Simulation summary

[optB88-vdW//rev-vdW-DF2] surface reaction SiH4* → SiH3* + H* over Ru(0001) in the presence of 2.5 adsorbed acac groups per nm², 1.59 nm² cell, acac: acetylacetonate (remark: the same calculation in rev-vdW-DF2 missed its lab check on clean surfaces' barriers): reverse activation barrier from the separately adsorbed products = 0.52 eV, energy of the transition state relative to the gas-phase reactant = -2.14 eV
[RPBE//rev-vdW-DF2] reaction Si2H6* → 2 SiH3* on Si-terminated tetragonal MoSi2(112) precovered with 7.3 O per nm², periodic surface cell of 1.24 square nanometres (remark: the surface itself rearranges; the layer rearranges into a lower form than its reference; the layer has a lower arrangement that the search missed; counts from the reactant's rearranged layer; may include a further rebuilding of the surface; DFT didn't follow the whole path): reverse activation barrier from the separately adsorbed products = 2.26 eV
[r²SCAN+rVV10//rev-vdW-DF2] the reaction CHC* → CH* + C* on Mo(110) precovered with 6.2 O per nm², 1.12 nm² cell (remark: the same calculation in rev-vdW-DF2 missed its lab check on clean surfaces' barriers; the layer rearranges into a higher form than its reference, and a lower one may exist): reverse activation barrier from the separately adsorbed products = 1.81 eV
[RPBE//rev-vdW-DF2] reaction Si2H6* + Br* → SiH3SiH2* + HBr* on Si-terminated C54-TiSi2(111) precovered with 8.8 Br per nm², periodic surface cell of 1.36 square nanometres (remark: the surface itself rearranges; an adsorbed state may be short-lived; the layer rearranges into a higher form than its reference, and a lower one may exist; the layer has a lower arrangement that the search missed; the barrier may be too high, as the path starts above the reactants' lowest state; the layer rearranges into a lower form than its reference; the search may have missed a lower arrangement of the layer; may include a further rebuilding of the surface; the layer is metastable): reverse activation barrier from the separately adsorbed products = 1.04 eV
[optB88-vdW//rev-vdW-DF2] the reaction IrF* → Ir* + F* on Ir(211) precovered with 11.0 O per nm², 1.09 nm² cell (remark: the same calculation in rev-vdW-DF2 missed its lab check on clean surfaces' barriers; the layer rearranges into a higher form than its reference, and a lower one may exist; an adsorbed state may be short-lived; the barrier may be too high, as the path starts above the reactants' lowest state; the search may have missed a lower arrangement of the layer): reverse activation barrier from the separately adsorbed products = 0.26 eV
[optB88-vdW//rev-vdW-DF2] decomposition of adsorbed CCHCHCCHC to adsorbed CCHCHC and adsorbed CHC on Rh(111) with 4.0 preadsorbed N atoms per nm², periodic surface cell of 1.01 square nanometres (remark: the same calculation in rev-vdW-DF2 missed its lab check on clean surfaces' barriers): reverse activation barrier from the separately adsorbed products = 1.11 eV, energy of the transition state less that on the clean surface, both relative to the gas = 0.86 eV
[RPBE//rev-vdW-DF2] reaction Co(NO)* → Co* + NO* on Co/Si-terminated CoSi(100) precovered with 15.4 Si per nm², periodic surface cell of 1.17 square nanometres (remark: the surface itself rearranges; the layer rearranges into a higher form than its reference, and a lower one may exist; the program warned about an electronic state): reverse activation barrier from the separately adsorbed products = 1.41 eV